{"compound": "monoclinic C10H16ClNO4", "space_group": "#11", "method": "r2SCAN+rVV10", "electrons per atom (filled shells, N 2p)": 3.9, "band centre from the valence band top (filled shells, N 2p) [eV]": -7.86, "electrons per atom (filled shells, Cl 3p)": 1.4, "band centre from the valence band top (filled shells, Cl 3p) [eV]": -7.78}
{"compound": "orthorhombic Zr4Ni3Rh", "space_group": "#25", "method": "r2SCAN meta-GGA", "electrons per atom (filled shells, Zr 4d)": 3.1, "band centre from the Fermi level (filled shells, Zr 4d) [eV]": -2.26, "electrons per atom (filled shells, Ni 3d)": 8.8, "band centre from the Fermi level (filled shells, Ni 3d) [eV]": -2.26, "electrons per atom (filled shells, Rh 4d)": 8.3, "band centre from the Fermi level (filled shells, Rh 4d) [eV]": -3.15}
{"compound": "tetragonal LaAu2Ga2", "space_group": "#129", "method": "r2SCAN meta-GGA", "electrons per atom (filled shells, Ga 4s)": 1.3, "band centre from the Fermi level (filled shells, Ga 4s) [eV]": -6.56, "electrons per atom (filled shells, Ga 4p)": 2.3, "band centre from the Fermi level (filled shells, Ga 4p) [eV]": -3.04}
{"compound": "monoclinic Na3In(PO4)2", "space_group": "#12", "method": "r2SCAN meta-GGA", "electrons per atom (filled shells, O 2p)": 5.1, "band centre from the valence band top (filled shells, O 2p) [eV]": -2.66}